{"compound": "rhombohedral PtU", "space_group": "R-3m, no. 166", "system": "(11-20) facet, 8.5 Å thick film", "method": "DFT (PBEsol)", "surface energy [J/m2]": 1.87}
{"compound": "MgMnCo3O8", "space_group": "C2", "system": "neutral Mn interstitial, 26-atom cell", "method": "DFT (PBEsol)", "cell spin magnetic moment [μ_B]": 11, "largest single-site spin moment (m_max) [μ_B]": 3.540}
{"compound": "YCo2Zn10", "space_group": "C2/m", "system": "neutral Zn vacancy (14-fold site), 26-atom cell", "method": "r2SCAN+rVV10", "density of states within about 0.4 eV of the Fermi energy [states/eV per atom]": 0.388, "spin polarization near EF [%]": -7.79, "cell spin magnetic moment [μ_B]": 5.991, "largest single-site spin moment (m_max) [μ_B]": 1.640}
{"compound": "HgBiAs", "space_group": "P3m1", "system": "neutral Bi-on-As antisite, 27-atom cell", "method": "DFT (r2SCAN)", "average outward displacement of the defect's nearest neighbors [Å]": 0.146, "largest displacement magnitude among host-lattice atoms [Å]": 0.408}
{"compound": "ScV4Al8", "space_group": "I4/mmm", "system": "neutral V vacancy, 26-atom cell, from the pure elements", "method": "PET-OMat-S (machine-learned potential)", "ΔEf [eV]": 1.58}
{"compound": "tetragonal CoCeSb2", "space_group": "P4/nmm, no. 129", "method": "r2SCAN+SOC", "remark": "doubtful", "magnetization M [μB/atom]": 0.15}
{"compound": "trigonal ordered Mg0.25Zn0.75S0.5Te0.5", "space_group": "P3m1, no. 156", "system": "neutral Te vacancy (site 2 of 4), 48 atoms per supercell", "method": "TASK", "computed largest energy gap near the Fermi level [eV]": 1.318, "computed HOMO-LUMO energy gap ΔEHL [eV]": 1.318}
{"compound": "Cu3Au-type SnNi3", "system": "substitutional Ge impurity at the Sn site, site fraction 1/8", "method": "DFT (PBEsol)", "density of states within about 0.4 eV of the Fermi energy [states/eV per atom]": 0.842}
{"compound": "hexagonal In2ZnMg6", "space_group": "P-62m, no. 189", "method": "hybrid DFT (HSE06)", "density of states within about 0.4 eV of the Fermi energy [states/eV per atom]": 0.343}
{"compound": "kyanite (Al2SiO5)", "system": "substitutional Ru impurity at the Si site (site 1 of 2), site fraction 1/4", "method": "vdW-DF-cx", "remark": "doubtful: it includes the strain energy of another functional's geometry", "substitution energy [eV]": 8.03}
{"compound": "Fe5RhPt2", "space_group": "I4/mmm", "system": "Pd substituting for Rh, 1 in 4", "method": "DFT (PBEsol)", "a-axis lattice constant [Å]": 5.271, "c [Å]": 7.346, "mean distance between the dopant and its 12 nearest neighbours [Å]": 2.636, "change in average atomic volume [%]": 0.444}
{"compound": "tetragonal Al5AgNi4", "space_group": "P4/mmm, no. 123", "method": "PET-OMat-S (machine-learned potential)", "E_form [eV/atom]": -0.53}
{"compound": "ScNi2Al", "space_group": "Fm-3m", "system": "(110) surface, 8.5 Å film", "method": "r2SCAN+rVV10", "surface energy [J/m2]": 1.82}
{"compound": "LaAgCu", "space_group": "C2/m", "method": "hybrid DFT (HSE06)", "density of states within about 0.2 eV of the Fermi energy [states/eV per atom]": 0.548}
{"compound": "Zr2PtPdCu2In2", "space_group": "P-4m2", "system": "neutral Zr-on-Pd antisite, 32-atom cell, from the pure elements", "method": "PET-OMat-S (machine-learned potential)", "ΔEf [eV]": 2.85}
{"compound": "CaPd2Ga3", "space_group": "P6/mmm", "system": "neutral Ca interstitial, 36-atom cell, from the pure elements", "method": "r2SCAN+D3(BJ)-ATM", "ΔEf [eV]": 1.51}